DFT results

* MgZnIn2Si2N6 in P1: DFT-PBEsol low-frequency dielectric constant 10.8
* Zn2Si2PSbAs2 in C2: DFT-PBEsol (remark: doubtful) low-frequency dielectric constant 15.5
* In2AlGa3P4As2 in C2: DFT-PBEsol (remark: doubtful) low-frequency dielectric constant 13.9
* AlMg2SbO6 in R3: DFT-PBEsol low-frequency dielectric constant 10.6
* Li8Te3S in Pm-3m: DFT-PBEsol low-frequency dielectric constant 8.6
* K2SCl4Br2 in I4/m: DFT-PBEsol low-frequency dielectric constant 10.0
* Mg2Zn3S4O in C2: DFT-PBEsol low-frequency dielectric constant 8.6
* Sc2TaNbO8 in I-4: DFT-PBEsol low-frequency dielectric constant 48.0
* Rb2OsO4 in I-42m: DFT-PBEsol low-frequency dielectric constant 4.9
* Mg4PbSe5 in Imm2: DFT-PBEsol low-frequency dielectric constant 8.9
* RbSeS2 in P1: DFT-PBEsol low-frequency dielectric constant 15.2
* Mg3HgSe4 in P-43m: DFT-PBEsol low-frequency dielectric constant 9.8
* La2C2N4ClF in Pm: DFT-PBEsol low-frequency dielectric constant 13.8
* indium(III) arsenate (InAsO4) in I41/amd: DFT-PBEsol low-frequency dielectric constant 11.0
* Na2LiAu3C6 in R32: DFT-PBEsol low-frequency dielectric constant 7.1
* CdAlInO4 in Imma: DFT-PBEsol low-frequency dielectric constant 11.0
* ZnCdO4 in P21/c: DFT-PBEsol low-frequency dielectric constant 10.8
* Al2GeO5 in Cmcm: DFT-PBEsol low-frequency dielectric constant 11.5
* Sr2SiGeH12 in R-3m: DFT-PBEsol low-frequency dielectric constant 13.1
* PtSiS in Pca21: DFT-PBEsol low-frequency dielectric constant 19.5
* cubic rubidium cadmium trifluoride in Pm-3m: DFT-PBEsol low-frequency dielectric constant 17.2
* NaLi3S4 in C222: DFT-PBEsol low-frequency dielectric constant 6.3
* Cs2K2Mg4Sb3As in I4mm: DFT-PBEsol (remark: doubtful) low-frequency dielectric constant 13.1
* SnGe2SiO8 in P2/m: DFT-PBEsol low-frequency dielectric constant 13.5